{"compound": "Al_Zr point defect close to the interface of amorphous ZrO2 on amorphous Al2O3", "system": "within a-ZrO2, 2.7 Å beyond interface 1, first shell of 8 O", "method": "r2SCAN", "remark": "one site in one model; includes a wider rearrangement of the stack; involves a charge at which the stack's own anions bond to each other; not converged with the cell's size; the same calculation in HSE06 missed its lab check", "thermodynamic charge-state transition energy (+1/-1) measured from the valence band top of amorphous ZrO2 [eV]": 0.79}
{"compound": "an O vacancy with added N near the interface of amorphous ZrO2 on amorphous SiO2", "system": "1.2 Å into the amorphous ZrO2 from interface 1", "method": "r2SCAN", "remark": "one site in one model; a metastable level in HSE06; the same calculation in HSE06 missed its lab check", "thermodynamic charge-state transition energy (0/-1) measured from the valence band top of amorphous ZrO2 [eV]": 1.22}